DFT results

r2SCAN predicts that Na$_3$AlP$_2$ [Ibam] has a volumetric mass density of 1.96 g/cc, a formation energy ΔE$_{cp}$ relative to the most competing phases of -67 meV/atom and a cohesive energy E$_c$ of 2.92 eV/atom. Experimentally, it has a density of 1.94 g/cm³ (orthorhombic, calculated from X-ray cell).
r2SCAN predicts that YAsSe [P4/nmm] has a formation energy of -1.64 eV/atom.
r2SCAN gives Lu$_3$Ru$_2$Ge$_3$ [Cmcm] a formation energy of -0.82 eV/atom.
r2SCAN gives La$_2$O$_2$Te [I4/mmm] (temperature: 300) a maximum directional lattice thermal conductivity at 300 K from the Boltzmann transport equation with r2SCAN of 9.78 W/(m·K), a lowest directional κ$_L$ at 300 K (r2SCAN) of 4.21 W/(m·K), a κ$_L$,max/κ$_L$,min (r2SCAN, 300 K) of 2.3, an average lattice thermal conductivity κ$_L$ at 300 K without isotope scattering (Boltzmann transport equation, r2SCAN) of 8.08 W/(m·K), an average frequency-normalised phonon broadening at 300 K at the r2SCAN level of 1.6 % and a proportion of heat-carrying phonon scattering due to four-phonon interactions in an r2SCAN BTE calculation at 300 K of 12 %.
G₀W₀@r2SCAN predicts that Ca(ClO2)2 [C2] has a minimum direct band gap E$_g$ (G0W0 on r2SCAN) of 4.99 eV and a smallest vertical gap minus band gap by single-shot GW on r2SCAN orbitals of 0.12 eV.
r2SCAN gives LiPt$_3$Zn$_2$H [P4/mmm] a ρ$_{ph}$(300 K) along the best-conducting direction (r2SCAN) of 3.22 uOhm cm, a maximum-to-minimum directional resistivity ratio from the r²SCAN functional of 1.54, a ρ$_{ph}$(77 K) from Ziman's formula with r2SCAN of 0.75 uOhm cm, a phonon-limited TCR at 300 K of 0.40 % per K, an electron transport lifetime τ$_{tr}$ at 300 K (Drude model, r2SCAN) of 23.4 fs and an intraband plasma energy at the r2SCAN level of 7.05 eV.
r2SCAN+rVV10 gives SbSeBr [Pnma] a calculated Kane energy at the minimum direct band gap of 0.15 eV.
HSE06+D3 predicts that Ba$_4$SbTe$_2$F$_7$ [R3m] has a calculated min. direct gap of 1.87 eV, a volumetric mass density of 5.49 g/cc and a formation energy ΔE$_{cp}$ relative to the most competing phases of 43 meV/atom.
PBEsol predicts that C16 Zr$_2$Ni has a logarithmic average phonon frequency ω$_{log}$ of 13.4 meV, a λ$_L$ (clean limit) of 76 nm, a ξ$_{clean}$ of 39 nm, a relative spread of the superconducting gap Δ$_k$ across the Fermi surface of 51 % and a λ⟨ω²⟩ of 199 meV².
r2SCAN+rVV10 gives RbHI2 [I4/mcm] a volumetric mass density of 3.90 g/cc and a cohesive energy E$_c$ of 2.39 eV/atom.
r2SCAN gives MgZn(O$_2$)$_2$ [P2/m] a calculated min. direct gap of 3.25 eV.
rev-vdW-DF2 predicts that Li$_2$ZnF$_4$ [C2/m] has a net magnetization of 0.00 Bohr magnetons per atom.
r2SCAN+rVV10 predicts that Ba$_2$ZnSi$_3$ [P$\bar{6}$m2] has a volumetric mass density of 4.56 g/cc, a formation energy ΔE$_{cp}$ relative to the most competing phases of 73 meV/atom, a cohesive energy E$_c$ of 3.88 eV/atom and a total density of states (TDOS) at E$_F$ of 0.49 per eV per atom.
r2SCAN gives PtGeO$_4$ [P2/m] a calculated min. direct gap of 0.50 eV.
r2SCAN gives ScAsP$_4$ [P2$_1$/m] a volume of 19.4 Å^3/atom.
phonons alone in r2SCAN, at 300 K predicts that Ni$_5$Be$_3$Si$_4$ [R$\bar{3}$m] has an electron λ$_{mfp}$ (300 K, r2SCAN) of 15.2 nm.